First-principles data

rev-vdW-DF2 run on LiPO2F2 [P-421m] finished: average volume per atom = 13.3 Å³ per atom
spin-polarised G0W0@HSE06 run on Mn2FeO3 [C2/m], start: HSE06 finished: separation between the conduction band edge and the lowest unoccupied d level in G₀W₀ starting from HSE06 = 1.59 eV
PBE run on Cs2MnCrO4 [I-4] finished: largest local moment = 3.62 Bohr magnetons, net magnetization = 0.23 T, E(lowest non-FM order) − E(FM) = 41 meV per magnetic atom
r²SCAN run on AgMnO2 [C2/m] finished: enthalpy of formation = -1.42 eV atom⁻¹